Computed values

Q: What does dielectric-dependent PBE0 give for a-SrO on a GaN substrate (remark: a learned potential made the glass)?
A: The calculated insulator gap is 4.12 eV.

Task: estimate the dielectric-dependent PBE0 result for a-Zr0.6Si0.4O2 on a 4H-SiC substrate (remark: a learned potential made the glass).
Answer: calculated insulator gap 6.73 eV

Task: estimate the dielectric-dependent PBE0 result for a-InPO4 on a GaN substrate (remark: a learned potential made the glass).
Answer: calculated insulator gap 5.99 eV

Task: estimate the dielectric-dependent PBE0 result for a-AlTaO4 on a 4H-SiC substrate (remark: a learned potential made the glass).
Answer: calculated insulator gap 6.36 eV

Q: What does dielectric-dependent PBE0 give for a-Si0.7Y0.3O1.85 on a GaN substrate (remark: a learned potential made the glass)?
A: The calculated insulator gap is 7.81 eV.

Task: estimate the dielectric-dependent PBE0 result for a-Hf0.7Sc0.3O1.35N0.34 on a GaN substrate (remark: a learned potential made the glass).
Answer: calculated insulator gap 4.58 eV

Q: What does dielectric-dependent PBE0 give for a-Nb0.7Mg0.3O2.05 on a GaN substrate (remark: a learned potential made the glass)?
A: The calculated insulator gap is 5.54 eV.

Task: estimate the dielectric-dependent PBE0 result for a-Hf0.9Be0.1O1.9 on a 4H-SiC substrate (remark: a learned potential made the glass).
Answer: calculated insulator gap 6.09 eV

Task: estimate the dielectric-dependent PBE0 result for a-Ta0.8Al0.2O2.3 on a GaN substrate (remark: a learned potential made the glass).
Answer: calculated insulator gap 5.67 eV

Task: estimate the dielectric-dependent PBE0 result for a-Si2Ta2O9 on a 4H-SiC substrate (remark: a learned potential made the glass).
Answer: calculated insulator gap 6.76 eV

Q: What does dielectric-dependent PBE0 give for a-Sc0.7Sn0.3O1.65 on a 4H-SiC substrate (remark: a learned potential made the glass)?
A: The calculated insulator gap is 4.63 eV.

Task: estimate the dielectric-dependent PBE0 result for amorphous Hf0.8Al0.2O1.16N0.5 on 4H-SiC (remark: a learned potential made the glass).
Answer: calculated insulator gap 4.32 eV